DFT results

Q: What does HISS give for O-site N near the a-Al₂O₃/a-InGa₃Zn₂O₈ interface (1.1 Å from interface 1 in a-InGa₃Zn₂O₈, coordinated by 2 Ga and 1 In) (remark: one site in one model; a metastable level in HSE06; the same calculation in HSE06 missed its lab check)?
A: The (0/-1) charge transition level above the a-InGa₃Zn₂O₈ VBM is 2.34 eV.

Q: What does TASK give for oxygen vacancy with incorporated nitrogen near the interface between amorphous HfO₂ and the amorphous InGa₃Zn₂O₈ beneath it (d_int = 1.4 Å (in a-InGa₃Zn₂O₈, from interface #1)) (remark: one site in one model; a metastable level in HSE06; the same calculation in HSE06 missed its lab check)?
A: The (0/-1) charge transition level above the a-InGa₃Zn₂O₈ VBM is 1.08 eV.